SevenNet-l3i5 (machine-learned potential) run on Cs2K2CdAsP (R3m) finished: volume = 43.6 Å^3/atom
HSE06 run on Ir2ZnGa(110) surface (P4/mmm), 6.4 Å film finished: vacuum work function = 4.90 eV
DD-r²SCANH run on BeZnTe2 (Pmn21), selenium-on-tellurium substitution (Se_Te) (next to 1 Be and 3 Zn), 1 in 16 finished: calculated largest spacing between adjacent energy levels near the Fermi level = 3.026 eV, calculated E_LUMO − E_HOMO = 3.026 eV
PET-OMAD-S (machine-learned potential) run on Mg4Sc5Rh (P4/mmm), (110) surface, 9.2 Å film finished: surface energy per unit area = 1.08 J/m^2
HSE06 run on Cs2Cu2SSe (Amm2), (010) surface, 5.4 Å film finished: ionization energy = 2.95 eV
HISS run on Pb4SSe3 (C2/m), (010) surface, 10.7 Å film finished: ionization energy = 4.97 eV
PET-MAD-S 1.6 (machine-learned potential) run on Sr2AuAg3Al4 (P-4m2), neutral helium interstitial (He_i), 30-atom cell, from the pure elements finished: formation enthalpy = 1.45 eV
vdW-DF run on ZrSSe (P2/m), ultrathin sheet, 3 layers finished: directional harmonic mean hole mass ⟨1/m_h*⟩⁻¹ = 0.201 m₀
HSE06 run on LuCoH3(100) surface (Cmcm), 5.3 Å film finished: DOS within ~0.2 eV of E_F = 0.101 states/eV per atom, maximum atom-resolved spin moment = 1.606 μ_B
HISS+SOC run on NiAs-type MgSe (P63/mmc) finished: calculated minimum direct energy gap = 3.856 eV [experiment: MgSe (zincblende, F-43m): band gap 4.0 eV]
r2SCAN run on TiTaMo2 (P4mm) finished: DOS within ~0.4 eV of E_F = 0.973 states/eV per atom
optB86b-vdW run on Al2ZrO5 (Cmcm) finished: m_e* = 1.36 m₀